| formula | symmetry | case | theory | remark | result | experimental value |
|---|---|---|---|---|---|---|
| tetragonal Sr₃Sc₂Au₂O₅Se₂ | I4/mmm, tetragonal | - | MACE-MPA-0 (machine-learned potential) | - | lowest ω_opt(Γ) (< 0 if imaginary) -69.40 cm^-1 | - |
| trigonal Lu₃Zr₂N₄ | P-3m1, trigonal | using the Y₃Zr₂N₄ cell parameters | DFT-PBEsol | - | intrinsic resistivity at 300 K 55.2 μΩ·cm | - |
| Sr3Sc4O9 | R3 | - | DFT-PBEsol | without LO-TO splitting | ω_max(Γ) 720 cm^-1 | - |
| monoclinic MgBiSbF₈ | Cm, monoclinic | - | r²SCAN+D3(BJ) | - | calculated E_gap 5.00 eV | - |
| tetragonal SrAl₂Te₄ | I422, tetragonal | biaxial ε_∥ = -1.5%, (001) plane | MACE-MPA-0 (machine-learned potential) | - | strain energy E_s 2.124 meV/atom; direction-averaged in-plane stress σ_ip (positive for tension) -0.681 GPa | - |
| Zr3MoRu2 | P4/mmm | - | DFT (r2SCAN) | - | lowest ω_opt(Γ) (< 0 if imaginary) 84.69 cm^-1 | - |
| rhombohedral CsK₂InCl₆ | R3, rhombohedral | - | PET-MAD-S 1.6+D3(BJ) (machine-learned potential) | - | enthalpy of formation -1.99 eV/atom | - |
| tetragonal MgCdTe₂ | I-42d, tetragonal | - | r²SCAN50 | - | calculated lowest direct bandgap 4.571 eV | - |
| In3Al2P2Sb3 | R3m | +3% uniaxial strain along [1-100] | DFT (r2SCAN) | - | unit-cell edge length a 4.407 Å; cell length c 53.33 Å; calculated density 4.680 g/cm³; average nearest-neighbor distance 2.611 Å; minimum distance from In to its nearest neighbors 2.562 Å; maximum distance from In to its first-shell neighbors 2.807 Å | - |
| cubic NbRu₂Al | Fm-3m, cubic | - | DFT (LDA) | without LO-TO splitting | ω_max(Γ) 310 cm^-1 | - |
| tetragonal InGaTe₂ | I4/mcm, tetragonal | - | MACE-MPA-0 (machine-learned potential) | - | enthalpy of formation -0.34 eV/atom | - |
| tetragonal Rh₂CuAl | P4/mmm, tetragonal | - | hybrid DFT (HSE06) | - | volume 12.9 Å3/atom | - |
| rhombohedral SrZnAsI | R-3m, rhombohedral | - | DFT (LDA) | doubtful: it includes the strain energy of another functional's geometry | enthalpy of formation -1.15 eV/atom | - |
| trigonal Ga₄P₂AsSb | P3m1, trigonal | under uniaxial strain of +2% in the [1-100] direction | CAM-B3LYP | - | volume 23.3 Å3/atom | - |
| orthorhombic Ag₂CdVS₂Te₂ | Fmm2, orthorhombic | - | DFT (r2SCAN) | - | enthalpy of formation -0.43 eV/atom | - |
| rhombohedral LuAlO₃ | R3c, rhombohedral | - | DFT-PBEsol | doubtful: two programs disagree under PBEsol | Tr(κ_L)/3 at room temperature 7.663 W/mK; phonon thermal conductivity perpendicular to the c-axis at room temperature 7.132 W/mK; c-axis component of the lattice thermal conductivity tensor at room temperature 8.726 W/mK; average κ_L at room temperature (isotopically pure) 7.666 W/mK | LuAlO3 (perovskite, Pnma): thermal conductivity = 11 W/(m K) (298 K, undoped, average of literature values), thermal conductivity = 11 W/(m K) (single crystal, undoped, approximate literature average) |